{"formula": "S3SeTeZn5", "sg": "#160", "xc": "PBE", "lowest optical phonon at the zone centre (negative if imaginary) [cm⁻¹]": 33.87}
{"formula": "Ga3AsSb2", "sg": "Imm2", "case": "-2.4% uniaxial strain along [100]", "xc": "PET-OMAD-S (machine-learned potential)", "lowest optical phonon at the zone centre (negative if imaginary) [cm⁻¹]": 55.86}
{"formula": "KLiTaNbO6", "sg": "R3", "xc": "SevenNet-0 (machine-learned potential)", "lowest optical phonon at the zone centre (negative if imaginary) [cm⁻¹]": 38.09}
{"formula": "NbW3Se8", "sg": "P-6m2", "case": "+3% biaxial strain in the (0001) plane, other dimensions held", "xc": "r2SCAN+rVV10", "lowest optical phonon at the zone centre (negative if imaginary) [cm⁻¹]": 12.96}
{"formula": "KTaO3 (potassium tantalate)", "sg": "#221", "case": "+2.4% biaxial (111) strain at constant perpendicular cell length", "xc": "PBE", "lowest optical phonon at the zone centre (negative if imaginary) [cm⁻¹]": -202.5}
{"formula": "Nb2WVO8", "sg": "Cmm2", "xc": "SevenNet-l3i5 (machine-learned potential)", "lowest optical phonon at the zone centre (negative if imaginary) [cm⁻¹]": 68.77}
{"formula": "La2AlNiO6", "sg": "P4/mmm", "xc": "MACE-MPA-0 (machine-learned potential)", "lowest optical phonon at the zone centre (negative if imaginary) [cm⁻¹]": 68.23}
{"formula": "IMgPZn", "case": "two-dimensional (2D) nanosheet, uniaxial ΔL/L0 = +3% along the in-plane direction orthogonal to a shortest lattice vector", "xc": "LDA", "lowest optical phonon at the zone centre (negative if imaginary) [cm⁻¹]": 26.58}
{"formula": "CeCuO4Zn", "sg": "#107", "xc": "SevenNet-0 (machine-learned potential)", "lowest optical phonon at the zone centre (negative if imaginary) [cm⁻¹]": 78.54}
{"formula": "In3GaPSb3", "sg": "Pmm2", "xc": "PBE", "lowest optical phonon at the zone centre (negative if imaginary) [cm⁻¹]": 34.62}
{"formula": "Al2SbAs", "sg": "P-4m2", "xc": "PBE", "lowest optical phonon at the zone centre (negative if imaginary) [cm⁻¹]": 78.95}
{"formula": "CoCl2 (cobalt chloride)", "sg": "#164", "case": "in the CoBr2 lattice", "xc": "rVV10", "lowest optical phonon at the zone centre (negative if imaginary) [cm⁻¹]": 140.0}